{"compound": "Si2Cl6 on Si-terminated NiSi2(111)", "method": "rev-vdW-DF2", "Cl-Si bond length within the adsorbate [Å]": 2.05, "Si-Si bond length within the adsorbate [Å]": 2.36}
{"compound": "SiBrCl3 adsorbed on Si-terminated TaSi2(10-12)", "method": "rev-vdW-DF2", "Cl-Si bond length within the adsorbate [Å]": 2.04, "Si-Br bond length within the adsorbate [Å]": 2.21}
{"compound": "SiCl3I* on the Si-terminated hexagonal MoSi2(10-11) surface", "method": "rev-vdW-DF2", "Cl-Si bond length within the adsorbate [Å]": 2.04, "Si-I bond length within the adsorbate [Å]": 2.44}